Simulation summary

| Compound | Symmetry | System | Theory | Remark | Result |
|---|---|---|---|---|---|
| TaAl | I4$_{1}$/amd, no. 141 | (110)-oriented surface, film thickness 11.1 Å | HSE03 | - | DOS within ~0.2 eV of E$_{F}$ 0.534 states/eV per atom |
| IrNiSe$_{4}$ | C2/m, no. 12 | two-dimensional (2D) nanosheet, 2 monolayers | HSE06+D3(BJ) | - | DOS within ~0.2 eV of E$_{F}$ 0.423 states/eV per atom |
| Pd$_{2}$Ag$_{7}$ | P$\bar{3}$1m, no. 162 | (10$\bar{1}$0)-oriented surface, film thickness 17.0 Å | GGA-PBEsol | - | DOS within ~0.2 eV of E$_{F}$ 0.323 states/eV per atom |
| Hf$_{2}$Zr$_{3}$C$_{2}$N$_{3}$ | I4/mmm, no. 139 | (110)-oriented surface, film thickness 6.9 Å | GGA-PBEsol | - | DOS within ~0.2 eV of E$_{F}$ 0.230 states/eV per atom |
| V5Ir | Cmmm | (100) surface, 8.5 Å film | SG4 | - | DOS within ~0.2 eV of E$_{F}$ 0.991 states/eV per atom |
| NiS$_{2}$ | Pnnm, no. 58 | (100)-oriented surface, film thickness 9.0 Å | r2SCAN+rVV10 | - | DOS within ~0.2 eV of E$_{F}$ 0.749 states/eV per atom |
| TaAu$_{5}$ | P4/mmm, no. 123 | - | DFT-LDA | - | DOS within ~0.2 eV of E$_{F}$ 0.487 states/eV per atom |
| LaAuZn$_{2}$Si | Imm2, no. 44 | (010)-oriented surface, film thickness 12.7 Å | GGA-PBEsol | - | DOS within ~0.2 eV of E$_{F}$ 0.443 states/eV per atom |
| Ag7In3 | C2/m | (110) surface, 8.1 Å film | WC | doubtful | DOS within ~0.2 eV of E$_{F}$ 0.298 states/eV per atom |
| Ir$_{5}$Co$_{4}$ | I4/mmm, no. 139 | (100)-oriented surface, film thickness 7.8 Å | optB88-vdW | not the ground state | DOS within ~0.2 eV of E$_{F}$ 1.518 states/eV per atom; DOS spin polarization near E$_{F}$ -7.40 %; maximum local spin moment 1.827 Bohr magnetons |
| Cu$_{4}$Zn$_{4}$Al | I4/mmm, no. 139 | (100)-oriented surface, film thickness 7.8 Å | GGA-PBEsol | doubtful | DOS within ~0.2 eV of E$_{F}$ 0.435 states/eV per atom |
| La6Ag2Zn | P-3m1 | (10-10) surface, 14.1 Å film | HSE | doubtful | DOS within ~0.2 eV of E$_{F}$ 0.827 states/eV per atom |
| TiTaWAl | F$\bar{4}$3m, no. 216 | - | rMS-RPBEl | doubtful | DOS within ~0.2 eV of E$_{F}$ 0.321 states/eV per atom |
| Mg$_{4}$La$_{3}$ | I4/mmm, no. 139 | - | r2SCAN-L | - | DOS within ~0.2 eV of E$_{F}$ 1.021 states/eV per atom |
| Pd4Au3In2 | C2/m | - | GGA-PBEsol | - | DOS within ~0.2 eV of E$_{F}$ 0.323 states/eV per atom; G$_{VRH}$ 38.66 GPa; aggregate Young's modulus Y (VRH) 107.6 GPa; ν (Hill average) 0.391; aggregate compressional wave velocity V$_{P}$ 3.931 km s⁻¹; transverse acoustic velocity v$_{T}$ in polycrystalline form 1.661 km s⁻¹ |
| CoPt$_{5}$ | P$\bar{6}$2m, no. 189 | (10$\bar{1}$0)-oriented surface, film thickness 16.4 Å | GGA-PBEsol | - | DOS within ~0.2 eV of E$_{F}$ 1.547 states/eV per atom; DOS spin polarization near E$_{F}$ -25.90 %; maximum local spin moment 2.117 Bohr magnetons |
| IrCuZnGa | I$\bar{4}$m2, no. 119 | (100)-oriented surface, film thickness 3.8 Å | r2SCAN+SOC | - | DOS within ~0.2 eV of E$_{F}$ 0.373 states/eV per atom |
| Y$_{2}$ZrCo$_{2}$ | Immm, no. 71 | (100)-oriented surface, film thickness 3.8 Å | HSE | - | DOS within ~0.2 eV of E$_{F}$ 0.397 states/eV per atom |
| Ti$_{2}$NbB$_{4}$ | Immm, no. 71 | - | HSE | - | DOS within ~0.2 eV of E$_{F}$ 0.224 states/eV per atom |
| SrMg3La2 | P4/mmm | (110) surface, 11.3 Å film | v2-sregTM | doubtful | DOS within ~0.2 eV of E$_{F}$ 1.118 states/eV per atom |
| V7Mo2 | C2/m | (001) surface, 8.5 Å film | AM05 | - | DOS within ~0.2 eV of E$_{F}$ 1.421 states/eV per atom |
| Ca$_{2}$PdIn | P4/mmm, no. 123 | (110)-oriented surface, film thickness 7.4 Å | HSE | - | DOS within ~0.2 eV of E$_{F}$ 0.626 states/eV per atom |
| LuCu2Si2 | I4/mmm | (100) surface, 5.8 Å film | rev-vdW-DF2 | doubtful | DOS within ~0.2 eV of E$_{F}$ 0.491 states/eV per atom |
| CuAlGe | F-43m | (110) surface, 6.1 Å film | GGA-PBEsol | - | DOS within ~0.2 eV of E$_{F}$ 0.458 states/eV per atom |
| Ti$_{2}$Rh | I4/mmm, no. 139 | - | OFR2 | - | DOS within ~0.2 eV of E$_{F}$ 0.472 states/eV per atom; ⟨v$_{F}$⟩ 3.986 10⁵ m/s |
| HfTi$_{2}$N | Cmmm, no. 65 | (100)-oriented surface, film thickness 6.8 Å | r²SCAN | - | DOS within ~0.2 eV of E$_{F}$ 1.009 states/eV per atom |
| PdAuSn | I4mm, no. 107 | (110)-oriented surface, film thickness 12.5 Å | DFT-LDA | - | DOS within ~0.2 eV of E$_{F}$ 0.320 states/eV per atom |
| Y$_{3}$Co$_{2}$ | - | (0001)-cut slab, t ≈ 12 Å, outermost Y atoms replaced with Er | GGA-PBEsol | - | DOS within ~0.2 eV of E$_{F}$ 2.001 states/eV per atom; DOS spin polarization near E$_{F}$ -67.72 %; maximum local spin moment 2.484 Bohr magnetons |
| Cr$_{2}$Te$_{2}$BrI | Pmm2, no. 25 | two-dimensional (2D) nanosheet, 2 monolayers | rVV10 | - | DOS within ~0.2 eV of E$_{F}$ 0.223 states/eV per atom; DOS spin polarization near E$_{F}$ 73.05 %; maximum local spin moment 3.099 Bohr magnetons |
| ZrTiAg | I4mm | (100) surface, 9.3 Å film | HSE12+SOC | - | DOS within ~0.2 eV of E$_{F}$ 0.486 states/eV per atom |
| PtTe$_{5}$ | P2/m, no. 10 | (100)-oriented surface, film thickness 5.1 Å | r²SCAN | - | DOS within ~0.2 eV of E$_{F}$ 0.565 states/eV per atom |
| Pt$_{5}$Cu$_{4}$ | I4/mmm, no. 139 | (110)-oriented surface, film thickness 11.4 Å | MGGAC | - | DOS within ~0.2 eV of E$_{F}$ 0.800 states/eV per atom |